Formula & Space group & Case & Theory & Remark & Surface energy per unit area [J m-2] \\
\hline
PbAg & Pm-3m, no. 221 & (110) facet, 12.9 Å thick film & PET-OMat-S (machine-learned potential) & - & 0.30 \\
GaAlSb2 & P3m1 & (11-20) surface, 4.3 Å film & GGA-PBE & doubtful: it includes the strain energy of another functional's geometry & 0.38 \\
PtRb$_3$O$_2$ & P4$_2$/mnm, no. 136 & (100) facet, 13.0 Å thick film & GGA-PBE & - & 0.37 \\
rutile GeO2 & P42/mnm & (100) surface, 8.8 Å film & TPSS & doubtful: it includes the strain energy of another functional's geometry & 0.92 \\
NiAs-type BiPt & - & (11-20) facet, 4.3 Å thick film & GGA-PBE & doubtful: it includes the strain energy of another functional's geometry & 0.49 \\
TiNi2AuZn2 & P4mm & (110) surface, 8.4 Å film & PET-OMat-S (machine-learned potential) & - & 1.40 \\
Ta$_4$ZrC$_5$ & Immm, no. 71 & (010) facet, 6.8 Å thick film & MACE-MPA-0 (machine-learned potential) & - & 2.00 \\
FeB-type TiSi & - & (001) facet, 10.0 Å thick film & WC & doubtful: it includes the strain energy of another functional's geometry & 2.64 \\
TiP & P6$_3$/mmc, no. 194 & (11-20) facet, 5.2 Å thick film & PET-OMat-S (machine-learned potential) & - & 1.65 \\
L12 AgAu$_3$ & - & (111) facet, 4.7 Å thick film & AM05 & doubtful: it includes the strain energy of another functional's geometry & 1.15 \\
rock-salt ScSb & - & (001) facet, 8.8 Å thick film & PET-MAD-S 1.6 (machine-learned potential) & - & 0.61 \\
vacancy-ordered double perovskite SnCs$_2$Cl$_6$ & Fm-3m, no. 225 & (111) facet, 6.0 Å thick film & LDA & doubtful: it includes the strain energy of another functional's geometry & 0.14 \\